Simulation summary

DFT (PBE) predicts that RbLuBr4 (Cmc21) has a formation energy per atom of -1.81 eV atom⁻¹.